Simulation summary

| Formula | Space group | Method | Result |
|---|---|---|---|
| Ti12N13 | P-3m1 | r2SCAN+rVV10 | volume 9 Å³ per atom |
| pyrite-type CdS2 | Pa-3 | DFT-LDA | energy of formation -0.4 eV per atom |
| ZnGeF6 (zinc hexafluorogermanate) | R-3 | the study of doping limits (r2SCAN, against HSE06's band edges) | p-type doping limit above the valence-band top 0.50 eV; n-type doping limit below the conduction-band bottom 0.35 eV |
| AgMnO4 (silver permanganate) | I4_1/a | r2SCAN meta-GGA | energy of formation -1.0 eV per atom |